{"formula": "CaNi4As2", "sg": "R-3m", "xc": "DFT (r2SCAN)", "width of hyperbolic range [eV]": 0.06, "mean interband ε2 from 800 to 2500 nm": 30}
{"formula": "Au4SrGe3", "sg": "P4/mmm", "xc": "DFT (r2SCAN)", "width of hyperbolic range [eV]": 0.00, "mean interband ε2 from 800 to 2500 nm": 28}
{"formula": "Pd4Sr2Ge3Sb", "sg": "P-4m2", "xc": "DFT (r2SCAN)", "width of hyperbolic range [eV]": 0.00, "mean interband ε2 from 800 to 2500 nm": 34}
{"formula": "Ga4LaCa3", "sg": "P4/mmm", "xc": "DFT (r2SCAN)", "width of hyperbolic range [eV]": 0.00, "mean interband ε2 from 800 to 2500 nm": 23}